At the DD-r2SCAN level, a pair made of an interstitial Ni atom and a substitutional Se atom (Ni(i)–Se(Si)) in Si (lowest-energy configuration for each charge state) shows a relaxation volume at charge +1, Fermi level at the top of the valence band of 10.1 Å3, a trace of the relaxation volume tensor for q = +1, EF at the CBM of 7.4 Å3, a (dE_f/dε_∥)_min over orientations, (001) biaxial strain, tension positive, q = +1, EF = E_VBM of -102 meV/%, a maximum dE_f/dε over defect orientations for biaxial tensile strain in the (001) plane, q = +1, EF at the VBM of -33 meV/%, a strain sensitivity of the defect formation energy under [110] uniaxial tensile stress, signed minimum over orientations (q = +1, Fermi level at VBM) of -53 meV/% and a max ∂E_form/∂ε for [110] uniaxial stress, tension positive, maximum taken over orientations, charge state q = +1, εF = VBM of 1 meV/%.
According to r2SCAN+rVV10//rev-vdW-DF2, surface reaction Al(CH3)I2* → AlI2* + CH3* over Al-terminated D0_23-ZrAl3(110) (remark: the same calculation in rev-vdW-DF2 missed its lab check) has a barrier height from the adsorbed reactant to the transition state of 0.03 eV and a transition-state level on the energy profile, with the gas-phase reactant as zero of -2.05 eV.
According to rev-vdW-DF2//r2SCAN+rVV10, the etch step CH3Cl(g) → CH3 (on 1 O) + Cl (on 2 Zr) (CH3Cl breaking its C-Cl bond) on bare (001) surface of monoclinic ZrO2 (periodic surface cell, 1.07 nm² in area) (remark: not checked against measurements; the surface is metastable, as it has a lower form) has an E(TS) − E(adsorbed state) of 1.67 eV, an energy of the transition state relative to the isolated reactants of 0.94 eV and a barrier height for the reverse reaction of 2.67 eV.
According to r2SCAN, an O atom (bonded to 3 In and 1 Zn; 2.56 Å from the defect) at an O vacancy (charge 0; the missing O was bonded to 1 In, 1 Ga and 2 Zn; nearest metals Ga at 1.5 Å, Zn at 1.7 Å, Zn at 2.1 Å, In at 2.4 Å and Zn at 3.4 Å) in amorphous mixed oxide of indium, gallium and zinc in the atomic proportions 4:2:3 (remark: such values missed their lab check; a learned potential made the glass) has an oxygen-17 quadrupolar coupling C_Q of 2.96 MHz and an electric-field-gradient (EFG) asymmetry η of 0.65.
At the HSE06 level, Ag on Ti's site in rutile TiO2 (P42/mnm) (charge -2, spin 1/2, about C2h symmetry, nucleus: Ti with 6 O at 1.87 to 2.05 Å, 3.49 Å from the atom with the most spin, mean of 2 alike) shows a net unpaired spin inside the atomic Voronoi polyhedron of 0.011 electrons, a net p-electron spin within the atom's projector augmented-wave sphere of 0.001 electrons and a d-orbital spin population in the atom's PAW sphere of 0.011 electrons.
According to r2SCAN+rVV10, the reaction N-TaCl4* + NH2 → N-TaCl3(NH2)* + Cl (ligand's substitution by a radical; following N-H* + TaCl5 → N-TaCl4* + HCl; the grafted Ta is bonded to one N of the surface) on θ-phase TaN(0001) with one monolayer of NH occupying the lattice sites of the next N layer (slab model with a 0.89 nm² lateral cell) (remark: not checked against measurements; its electronic state is in doubt) has a barrier height referenced to the adsorbed state of 0.37 eV, an apparent activation energy (TS relative to the separated reactants) of -0.73 eV, a backward barrier from the adsorbed products of 1.01 eV and an overall energy barrier including desorption (largest rise from any state to a later one) of 2.19 eV.
At the optB88-vdW on rev-vdW-DF2 geometries level, an ordered monolayer of the phosphonic acid C7H9O3P (R-PO(OH)2 → RPO3H* + ½ H2, R = benzyl) on clean Rh(111) (molecules packed at 3.22 per nm², 1 to a cell) (remark: not checked against measurements) shows a ΔE_rxn per molecule (vs uncoated surface + gas, negative if favourable) of -2.13 eV.
According to LDA, a bilayer of WSSe (S-W-Se from the bottom) on WSSe (Se-W-S from the bottom) sliding from AbA BcB to AbA CaC stacking (strain: -4% biaxial, stacking order: bottom → top, anions: uppercase) (remark: not checked against measurements) has a formation energy of a shear domain wall within the FK model of 1.214 eV/nm, a tensile domain-wall energy per unit length in the FK model of 1.892 eV/nm and a domain wall width w_tensile (FK model) of 6.95 nm.
At the binary-encounter-Bethe (BEB) theory on G0W0 levels//ωB97X-D3(BJ) level, gaseous Ru(C4H6) (name: (butadiene)ruthenium) (remark: not checked against measurements) shows an electron-impact ionisation rate coefficient for Maxwellian electrons at kT = 2 eV of 2.3e-15 m³/s, an electron-impact ionisation rate coefficient for Maxwellian electrons at kT = 3 eV of 1.1e-14 m³/s, an electron-impact ionisation rate coefficient for Maxwellian electrons at kT = 5 eV of 4.7e-14 m³/s and an electron-impact ionisation rate coefficient for Maxwellian electrons at kT = 10 eV of 1.8e-13 m³/s.
According to PBEsol, the band of the bend of OH bonded to two Hf (the 3rd highest in wavenumber of 7 such; 2 modes per cell) at the reacting site before the step O-H* + O-Hf(OH)3* → (O)2Hf(OH)2* + H2O (earlier: HfCl4 binds at O-H and loses Cl as HCl, then H2O replaces the grafted group's Cl with OH, releasing HCl (three times)) on hydroxylated monoclinic HfO2(-111), with 2.3 terminal OH and 2.3 bridging OH per nm² (1.3 nm² cell) (remark: such values missed their lab check in r2SCAN+rVV10) has an intensity-weighted average harmonic wavenumber of 816 cm⁻¹.
According to r2SCAN ΔSCF on r2SCAN+rVV10 geometries, a C atom (bonded to O and 2 C; one of 2 alike) of intact adsorbed 2,2,6,6-tetramethyl-3,5-heptanedione (enol) on am-Al2O3 with a surface OH concentration of 7.2 per nm² (adsorbed at a surface density of 0.45 × 10¹⁴ per cm²) (remark: not checked against measurements; one small patch, and a learned potential made the glass; the surface is metastable, as it has a lower form; less sure, as electrons probably drifted into a level that the hole pulls down) has a core-level C 1s binding-energy shift (relative to C bonded to O and 2 C in gaseous Hthd, a mean over 2 such atoms) of 0.38 eV and a final-state (screening) part of the C 1s shift (relative to C bonded to O and 2 C in gaseous Hthd, a mean over 2 such atoms) of -0.89 eV.
According to r2SCAN ΔSCF on HSE06 geometries, an Al atom (bonded to 3 O at 1.78 to 1.86 Å and 1 Al at 2.67 Å; 1.6 Å from the defect's centre; 4.0 Å into the amorphous Al2O3 from the interface) at an O vacancy (charge -2; 5.2 Å into the amorphous Al2O3 from the interface) in a stack of a-Al2O3/a-SiO2 stack (remark: atoms' shifts narrowly missed their lab check; one small model of the interface; the frozen core made Al's shifts 12% off in test molecules) has an aluminum 2p binding energy minus its average over the interior of the amorphous Al2O3 lacking the defect of -2.15 eV.